DFT results

MgRh4Al3 (space group Im-3m) was studied in phonons alone in PBEsol, at 300 K, where its electronic mean free path ℓ at T = 300 K equals 70.0 nm.
Within phonons alone in PBEsol, at 300 K, SnNbS2 (space group P-6m2) is found to have an electronic mean free path ℓ at T = 300 K of 10.7 nm.
Within phonons alone in PBEsol, at 300 K, MoCoNi2 (space group I4/mmm) is found to have an electronic mean free path ℓ at T = 300 K of 4.6 nm.
NaAu2 (space group Fd-3m) was studied in phonons alone in PBEsol, at 300 K, where its electronic mean free path ℓ at T = 300 K equals 18.7 nm.
Ba3BiO (space group Pm-3m) was studied in phonons alone in PBEsol, at 300 K, where its electronic mean free path ℓ at T = 300 K equals 6.2 nm.
Within phonons alone in PBEsol, at 300 K, La2Cu2Cl (space group P-6m2) is found to have an electronic mean free path ℓ at T = 300 K of 1.7 nm.
TaPd2 (space group Immm) was studied in phonons alone in PBEsol, at 300 K, where its electronic mean free path ℓ at T = 300 K equals 8.4 nm.
Within phonons alone in PBEsol, at 300 K, SrCu (space group P63/mmc) is found to have an electronic mean free path ℓ at T = 300 K of 17.7 nm.
TiSiS (space group P4/nmm) was studied in phonons alone in PBEsol, at 300 K, where its electronic mean free path ℓ at T = 300 K equals 12.9 nm.
Nb2GaSb3 (space group P-4m2) was studied in phonons alone in r2SCAN, at 300 K, where its electronic mean free path ℓ at T = 300 K equals 10.9 nm.
AcAlSi2 (space group P-3m1) was studied in phonons alone in PBEsol, at 300 K, where its electronic mean free path ℓ at T = 300 K equals 10.0 nm.
ThRuSb (space group P-62m) was studied in phonons alone in PBEsol, at 300 K, where its electronic mean free path ℓ at T = 300 K equals 3.5 nm.
full-Heusler Ru2VGa was studied in phonons alone in r2SCAN, at 300 K, where its electronic mean free path ℓ at T = 300 K equals 19.3 nm.
MgTi4InC2 (space group P-6m2) was studied in phonons alone in PBEsol, at 300 K, where its electronic mean free path ℓ at T = 300 K equals 10.3 nm.
Li3Pd2 (space group R-3m) was studied in phonons alone in PBEsol, at 300 K, where its electronic mean free path ℓ at T = 300 K equals 32.2 nm.
Within phonons alone in PBEsol, at 300 K, KZn2Sb2 (space group I4/mmm) is found to have an electronic mean free path ℓ at T = 300 K of 6.5 nm.
SrNiAsH2 (space group P-6m2) was studied in phonons alone in PBEsol, at 300 K, where its electronic mean free path ℓ at T = 300 K equals 8.7 nm.
PdBi2 (space group Fm-3m) was studied in phonons alone in PBEsol, at 300 K, where its electronic mean free path ℓ at T = 300 K equals 15.7 nm.
Heusler LuNi2Sn (space group Fm-3m) was studied in phonons alone in r2SCAN, at 300 K, where its electronic mean free path ℓ at T = 300 K equals 3.3 nm.
Within phonons alone in PBEsol, at 300 K, AcOsN2 (space group P4/mmm) is found to have an electronic mean free path ℓ at T = 300 K of 16.5 nm.
Within phonons alone in PBEsol, at 300 K, YbPb (space group P4/mmm) is found to have an electronic mean free path ℓ at T = 300 K of 10.1 nm.
Within phonons alone in PBEsol, at 300 K, YNi2P2 (space group I4/mmm) is found to have an electronic mean free path ℓ at T = 300 K of 10.6 nm.
Within phonons alone in PBEsol, at 300 K, LuRh3C (space group Pm-3m) is found to have an electronic mean free path ℓ at T = 300 K of 56.4 nm.
CaIr2Ge2 (space group I4/mmm) was studied in phonons alone in r2SCAN, at 300 K, where its electronic mean free path ℓ at T = 300 K equals 12.7 nm.
NaGaAl (space group P4/nmm) was studied in phonons alone in PBEsol, at 300 K, where its electronic mean free path ℓ at T = 300 K equals 10.3 nm.
Within phonons alone in r2SCAN, at 300 K, Lu2IrH2 (space group I4/mmm) is found to have an electronic mean free path ℓ at T = 300 K of 18.6 nm.
Within phonons alone in PBEsol, at 300 K, Ba3Al2Sn2 (space group Immm) is found to have an electronic mean free path ℓ at T = 300 K of 5.3 nm.
NaPdSb (space group Cmcm) was studied in phonons alone in PBEsol, at 300 K, where its electronic mean free path ℓ at T = 300 K equals 9.9 nm.
Within phonons alone in PBEsol, at 300 K, VSiAs (space group P4/nmm) is found to have an electronic mean free path ℓ at T = 300 K of 17.0 nm.
Within phonons alone in PBEsol, at 300 K, ordered PtCd0.5Zn0.5 (space group P4/mmm) is found to have an electronic mean free path ℓ at T = 300 K of 26.8 nm.
Within phonons alone in PBEsol, at 300 K, Lu4SnCN2 (space group P3m1) is found to have an electronic mean free path ℓ at T = 300 K of 7.1 nm.
Within phonons alone in r2SCAN, at 300 K, Re2N (space group P63/mmc) is found to have an electronic mean free path ℓ at T = 300 K of 5.9 nm.